Simulation summary

adsorbed Sn cluster of size n = 6 on an isolated MoS2 monolayer with a 1/16 fraction of S vacancies in its top S plane, lowest-lying isomer found, unreacted with the support / r2SCAN+rVV10 (remark: this method missed its lab check; each separated part has a vacancy of its own) / energy gain per atom on clustering of isolated adatoms (positive if clustering is favorable): -0.43 eV / E_(N−1) + E1 − EN (adsorbed clusters and isolated adatom): -0.82 eV / energy cost of dividing into two surface-bound clusters with 4 and 2 atoms: 0.09 eV / energy cost of dividing into two surface-bound clusters with 3 and 3 atoms: 0.57 eV
silicon carbodiimide nitride (space group #41), interstitial argon atom / DFT (r2SCAN) / Bader charge on Ar for defect charge state q = 0: -0.02 e / Bader charge on Ar for defect charge state q = -2: -0.03 e / Bader charge on Ar for defect charge state q = -4: -0.04 e